{"compound": "substitutional indium on an tungsten site in a-W50Si20N30", "system": "sample mean, one value per site", "method": "r²SCAN", "remark": "not checked against measurements; a learned potential made the glass; only 1 site gave a value; sites were chosen for an easy hop of the host's atom", "solute–vacancy binding energy for an adjacent W vacancy (positive = attraction) [eV]": 0.73, "ΔE‡ for the hop into a neighboring W vacancy [eV]": 0.37, "Ea(vacancy hop) − Ea(W self-hop), from barrier difference minus vacancy binding [eV]": -2.53}
{"compound": "Zn on W's site in amorphous W64B20N16", "system": "mean over sites", "method": "RPBE on r²SCAN geometries", "remark": "not checked against measurements; a learned potential made the glass; only 1 site gave a value; sites were chosen for an easy hop of the host's atom", "solute–vacancy binding energy for an adjacent W vacancy (positive = attraction) [eV]": 0.54, "ΔE‡ for the hop into a neighboring W vacancy [eV]": 0.17, "Ea(vacancy hop) − Ea(W self-hop), from barrier difference minus vacancy binding [eV]": -1.15}
{"compound": "substitutional boron on an tungsten site in a-W2C", "system": "sample mean, one value per site", "method": "RPBE on r²SCAN geometries", "remark": "not checked against measurements; a learned potential made the glass; some hops differ from the host atom's; only 1 site gave a value; sites were chosen for an easy hop of the host's atom", "solute–vacancy binding energy for an adjacent W vacancy (positive = attraction) [eV]": -1.19, "Ea(vacancy hop) − Ea(W self-hop), from barrier difference minus vacancy binding [eV]": 1.66}
{"compound": "Mg on W's site in amorphous Ta40W35Si25", "system": "mean over sites", "method": "r²SCAN", "remark": "not checked against measurements; a learned potential made the glass; only 1 site gave a value; sites were chosen for an easy hop of the host's atom", "solute–vacancy binding energy for an adjacent W vacancy (positive = attraction) [eV]": -0.10, "ΔE‡ for the hop into a neighboring W vacancy [eV]": 1.53, "Ea(vacancy hop) − Ea(W self-hop), from barrier difference minus vacancy binding [eV]": -1.14}
{"compound": "Si on W's site in amorphous Ta40W35Si25", "system": "mean over sites", "method": "r²SCAN", "remark": "not checked against measurements; a learned potential made the glass; only 1 site gave a value; sites were chosen for an easy hop of the host's atom", "solute–vacancy binding energy for an adjacent W vacancy (positive = attraction) [eV]": 0.31, "ΔE‡ for the hop into a neighboring W vacancy [eV]": 1.74, "Ea(vacancy hop) − Ea(W self-hop), from barrier difference minus vacancy binding [eV]": -1.35}
{"compound": "Zn on W's site in amorphous WSi2", "system": "mean over sites", "method": "RPBE on r²SCAN geometries", "remark": "not checked against measurements; a learned potential made the glass; some hops differ from the host atom's; only 2 sites gave a value; sites were chosen for an easy hop of the host's atom", "solute–vacancy binding energy for an adjacent W vacancy (positive = attraction) [eV]": 0.16, "Ea(vacancy hop) − Ea(W self-hop), from barrier difference minus vacancy binding [eV]": -1.48}
{"compound": "substitutional lithium on an tungsten site in a-Ni55W45", "system": "sample mean, one value per site", "method": "r²SCAN", "remark": "not checked against measurements; a learned potential made the glass; only 1 site gave a value; sites were chosen for an easy hop of the host's atom", "solute–vacancy binding energy for an adjacent W vacancy (positive = attraction) [eV]": 0.08, "ΔE‡ for the hop into a neighboring W vacancy [eV]": 0.16}
{"compound": "substitutional hafnium on an tungsten site in a-Ta40W35Si25", "system": "sample mean, one value per site", "method": "PBEsol on r²SCAN geometries", "remark": "not checked against measurements; a learned potential made the glass; only 1 site gave a value; sites were chosen for an easy hop of the host's atom", "solute–vacancy binding energy for an adjacent W vacancy (positive = attraction) [eV]": -0.27, "ΔE‡ for the hop into a neighboring W vacancy [eV]": 1.84, "Ea(vacancy hop) − Ea(W self-hop), from barrier difference minus vacancy binding [eV]": -0.62}